a polar o-phase (Pca21) ZrO2 (010) film with 4 layers of metal ions and vacuum on both sides (P ∥ c, 2 H2O(ads) per face, 27 Å² cell) was studied in r2SCAN+rVV10 (remark: not checked against measurements; it may have no barrier to the lower form; only metastable), where its mean bond length in cation layer 1 (counted from the surface, mean of both faces) equals 2.138 Å and its mean bond length in cation layer 2 (counted from the surface, mean of both faces) equals 2.151 Å.
free-standing HfO2(111) (rhombohedral R3 parent phase, thickness of 5 cation layers) (indexed on a 5.1 × 5.1 × 5.1 Å cell, with 4 H2O taken up on each face per 44 Å² cell, faces named by its polarization as cut) was studied in r2SCAN+rVV10 (remark: not checked against measurements; the film left that phase as it relaxed, and what it became depends on the search), where its mean bond length in cation layer 1 (counted from the polarization's positive face) equals 2.096 Å, its mean bond length in cation layer 2 (counted from the polarization's positive face) equals 2.103 Å, its mean bond length in cation layer 3 (counted from the polarization's positive face) equals 2.105 Å, its mean bond length in cation layer 4 (counted from the polarization's positive face) equals 2.102 Å and its mean bond length in cation layer 5 (counted from the polarization's positive face) equals 2.109 Å.
Within r2SCAN+rVV10, a polar o-phase (Pca21) Hf0.5Zr0.5O2 (010) film with 6 layers of metal ions and vacuum on both sides ([001] polar axis, Hf and Zr on alternating atomic planes, H2O adsorbed on both surfaces at 1 per 27 Å² each) (remark: not checked against measurements) is found to have a mean bond length in cation layer 1 (counted from the surface, mean of both faces) of 2.107 Å, a mean bond length in cation layer 2 (counted from the surface, mean of both faces) of 2.139 Å and a mean bond length in cation layer 3 (counted from the surface, mean of both faces) of 2.143 Å.